Simulation summary

PBEsol run on SrMg2AsP (space group Cmme, no. 67), 2 + 2 superlattice (remark: doubtful: the gap is so narrow that the bands may be inverted) finished: hole effective mass (harmonic mean over directions) = 0.441 m_0
optB88-vdW run on Sc4Os3Ru3Co2 (space group R-3m, no. 166), 1 + 1 superlattice finished: average DOS within approximately ±0.4 eV of the Fermi level = 1.021 states/eV per atom, spin polarisation in the vicinity of the Fermi level = -15.12 %, maximum spin magnetic moment on a single atom = 0.561 Bohr magnetons
HSE06 run on CoPdPt6Si4 (space group Pm, no. 6) finished: formation enthalpy = -0.70 eV/atom
PBEsol run on HfAg (space group P4/nmm) finished: atomic volume = 18.7 Å^3/atom
r2SCAN run on Pb2CdSnS4 (space group P2/m) finished: crystal density = 6.576 g/cm³, mean nearest-neighbour (NN) spacing = 2.853 Å, lattice constant a = 7.091 Å, cell parameter along the b axis = 4.097 Å, cell length c = 7.134 Å, interaxial angle β in the conventional cell = 109.5 degrees
vdW-DF-C09 run on Hf3GeN (space group Cmcm, no. 63) finished: computed energy band gap = 0.00 eV
MACE-MPA-0 (machine-learned potential) run on CoAgCu4 (space group Amm2), 1 + 1 superlattice finished: elastic Debye temperature θD = 306.2 K
r2SCAN run on CaCu2Sn2 (space group C2/m, no. 12) finished: average DOS within approximately ±0.4 eV of the Fermi level = 0.342 states/eV per atom
HSE06 run on Sn3Pb3S2Te4 (space group Pm) finished: mean interatomic distance between sulfur and its 6 nearest neighbouring atoms = 3.037 Å
PET-MAD-S 1.6 (machine-learned potential) run on LaPdAl2 (space group Cmcm) finished: G_VRH = 28.77 GPa, Hill-averaged Young's modulus = 76.84 GPa, ω_max(Γ) of the simulation cell = 318.8 cm⁻¹, ν (Hill average) = 0.336, polycrystalline P-wave velocity = 4.515 km s⁻¹, S-wave velocity of the polycrystalline material = 2.246 km s⁻¹
OFR2 run on Sc2CuAl3 (space group P3m1) finished: formation enthalpy = -0.44 eV/atom
HSE06@PBE run on WSTe, two-dimensional crystal, two layers, turned 180°, S over W (remark: doubtful) finished: CBM depth below vacuum = 2.73 eV
r2SCAN run on MnCuCo4Sn2 (space group P4/mmm), 2 + 2 superlattice (remark: doubtful: it relaxed to a cell whose proportions differ from the given one's by over 8%) finished: atomic volume = 13.3 Å^3/atom
GFN1-xTB (tight binding) run on wurtzite InAs (space group P63mc) finished: elastic stiffness constant C44 = 11.29 GPa, ν (Hill average) = 0.373, Vickers hardness predicted by an empirical model = 2.216 GPa, polycrystalline P-wave velocity = 3.599 km s⁻¹, S-wave velocity of the polycrystalline material = 1.618 km s⁻¹, elastic Debye temperature θD = 178.7 K [measured: InAs (F-43m): Poisson's ratio 0.3, longitudinal speed of sound 4.2 km/s, transverse speed of sound 2.35 km/s; InAs (sphalerite, F-43m): microindentation hardness 330 kgf/mm², Debye temperature 249 K]
r2SCAN run on ordered Zr0.5Ti0.5Ge2 (space group Amm2, no. 38) finished: crystal density = 6.925 g/cm³, mean nearest-neighbour (NN) spacing = 2.641 Å, lattice constant a = 3.722 Å, cell parameter along the b axis = 3.737 Å, cell length c = 14.81 Å, mean interatomic distance between zirconium and its 10 nearest neighbouring atoms = 2.888 Å
r2SCAN+D3(BJ)+SOC run on PdTeSe (space group P-3m1), 4 + 4 superlattice finished: atomic volume = 22.1 Å^3/atom
HSEsol run on RbZnAs (space group P6_3/mmc, no. 194) finished: atomic volume = 27.7 Å^3/atom
PBEsol run on galena (lead sulphide) (space group Fm-3m, no. 225) finished: polycrystalline P-wave velocity = 3.675 km s⁻¹, S-wave velocity of the polycrystalline material = 2.070 km s⁻¹, elastic Debye temperature θD = 232.3 K [measured: longitudinal speed of sound 3450 m/s, or 3.45 km/s (300 K, ultrasonic pulse-echo), transverse speed of sound 1910 m/s, or 1.91 km/s (NaCl type), Debye temperature 229 K (rock salt, 300 K)]
MACE-MPA-0 (machine-learned potential) run on ordered Sn0.5Ge0.5Se0.25S0.25Te0.5 (space group Pm, no. 6), 1 + 1 superlattice finished: G_VRH = 14.08 GPa, Hill-averaged Young's modulus = 36.76 GPa, ν (Hill average) = 0.306, polycrystalline P-wave velocity = 3.012 km s⁻¹, S-wave velocity of the polycrystalline material = 1.593 km s⁻¹, elastic Debye temperature θD = 174.6 K
r2SCAN run on AuCu2 (space group Cmcm) finished: atomic volume = 13.6 Å^3/atom
PBEsol run on GaVO4 (gallium orthovanadate) (space group P2/c, no. 13) finished: formation enthalpy = -2.18 eV/atom
r2SCAN run on TiTaBi (space group P4/nmm) finished: atomic volume = 19.7 Å^3/atom
HSE06+D3 run on LuOBr (lutetium oxide bromide), two-dimensional crystal, two layers, parallel, Br over Lu finished: ionization potential = 7.99 eV
HSE06 run on LaBrClI (space group P-1, no. 2), 2 + 2 superlattice finished: crystal density = 4.880 g/cm³, mean nearest-neighbour (NN) spacing = 3.061 Å, lattice constant a = 7.741 Å, cell parameter along the b axis = 8.215 Å, cell length c = 9.054 Å, mean interatomic distance between bromine and its 3 nearest neighbouring atoms = 3.110 Å
mTASK run on AgInSe2 (AISe) (space group R-3m, no. 166) (remark: doubtful: the average over energy may be far from the value at the Fermi level itself, and can even change the other way) finished: average DOS within approximately ±0.4 eV of the Fermi level = 0.246 states/eV per atom
WC run on Mg4Ta2Pd3Pt3 (space group P4/mmm, no. 123), 1 + 1 superlattice finished: average DOS within approximately ±0.4 eV of the Fermi level = 0.450 states/eV per atom
LDA run on Te2As2S, sheet finished: CBM depth below vacuum = 4.28 eV
r2SCAN run on ordered Zr1.5Ti1.5Sn (space group P-6m2, no. 187), 1 + 1 superlattice finished: formation enthalpy = -0.31 eV/atom
PBEsol run on Ca2MgH6 (space group P-3m1, no. 164) finished: computed energy band gap = 1.73 eV
rVV10 run on ZnCN2 (zinc carbodiimide) (space group R-3m, no. 166) finished: elastic stiffness constant C44 = 11.45 GPa, ω_max(Γ) of the simulation cell = 1993 cm⁻¹, ν (Hill average) = 0.371
r2SCAN run on Mo4IrRhCo2 (space group P4/mmm, no. 123), 1 + 1 superlattice finished: computed energy band gap = 0.00 eV
LDA (VWN) run on MnS2 (space group P-3m1) finished: magnetic moment = 0.95 μB/atom